Calculated properties

With r2SCAN+rVV10, we obtain for a free-standing (101) slab of tetragonal (P42/nmc) ZrO2 with 5 cation layers (indexing cell 3.6 Å × 3.6 Å × 5.2 Å, O-to-NH substitution density of 4 per 45 Å² per side) (remark: the same calculation in HSE06 missed its lab check; sensitive to the arrangement of H; the k-mesh can miss a band edge) an ionization energy from the bulk VBM averaged over both surfaces of 5.96 eV.